Calculated properties

r²SCAN gives the (113) surface of Ca6NiAu5 (P4/mmm) (no spin) a work function of 2.81 eV.
r²SCAN gives TaHfB₄ (R3̄m) a net magnetic moment μ of 0.00 μB per atom.